We ran r2SCAN+rVV10 on cubic RbSrCl3 and found that its ΔHf is -2.60 eV per atom.
When GaAcO3 (Pm-3m) is calculated with DFT (r2SCAN), the average volume per atom is 12.3 Å³ per atom.
When Li2SiO3 (Cmc21) is calculated with DFT (r2SCAN), the D_calc is 2.55 g/cc and the cohesive energy is 5.46 eV per atom. Measurements on it find a density of 2.52 g/cm³ (298 K).
We ran r2SCAN+rVV10 on AgNiNb2Se6 (R3m) and found that its average volume per atom is 20.3 Å³ per atom.
When Ho2Mo2C3 (C2/m) is calculated with DFT (r2SCAN) (remark: 4f moments left out), the total magnetic moment per atom is 0.00 μ_B/atom.
When BaLu2O4 (Fd-3m) is calculated with DFT (LDA), the total magnetic moment per atom is 0.00 μ_B/atom.
We ran r2SCAN+rVV10 on ZrMoRu2 (I4/mmm) and found that its ΔHf is -0.10 eV per atom.
When the (101) surface plane of diplatinum silicide (Pt2Si) (I4/mmm) is calculated with DFT (r2SCAN), the specific surface energy is 1.41 J m⁻².
When Si: the Si(001) surface with 1 B, 1 Cl and 3 H added, and 1 Si removed, structure b30f52 is calculated with DFT (r2SCAN), the energy change from the start is -0.47 eV.
We ran HSE (33% exact exchange) defect energies in mass action on GaAs containing 10^18.83 Be atoms/cm³, grown at 800 °C and anion richness 0.52 (0 = anion-poor, 1 = anion-rich) and found that its log10 of the p-type carrier density in 1/cm³ is 18.83, its decimal logarithm of the compensation charge density in cm⁻³ is 13.49, its decimal logarithm of the solubility in atoms per cubic centimetre is 20.01 and its supersaturation in energy terms is -0.522 eV.
When PtBeSi (Pnma) is calculated with DFT (r2SCAN), the ΔHf is -0.36 eV per atom.
When Tl8Sm7InSe16 (C2/m) is calculated with r2SCAN+rVV10, the D_calc is 7.17 g/cc and the E_compound − E_competing phases is 16 meV atom⁻¹.